First-principles data

- 4H-SiC, N_C-H_i, 4H polytype, charge +1, spin 1/2, on the quasi-cubic site of C, about Cs symmetry, nucleus: Si with 4 C at 1.87 to 1.89 Å, 2.46 Å from the atom with the most spin: DFT-HSE06 (remark: this charge is never the stable one) site spin magnetisation (Voronoi-cell integration) 0.006 electrons, Ns↑ − Ns↓ in the atom's PAW sphere 0.003 electrons, site-projected net spin of p character (PAW sphere) 0.003 electrons, d contribution to the site's PAW-sphere spin magnetisation -0.001 electrons
- ZB GaAs, N_As-V_As, charge 0, spin 1/2, about C1 symmetry, nucleus: Ga with 1 N at 2.07 Å and 2 As at 2.56 Å, with the most spin: PBEsol on HSE06 geometries (remark: this charge is never the stable one) site spin magnetisation (Voronoi-cell integration) 0.337 electrons